luzonite Ga₃AlAs₄ (P-43m), Mo_Al, an ordered alloy by DFT (r2SCAN) (remark: this charge state isn't settled) => dNN(Mo–As) at q = 0 2.46 Å, magnitude of the Mo displacement from its lattice site for defect charge 0 0.01 Å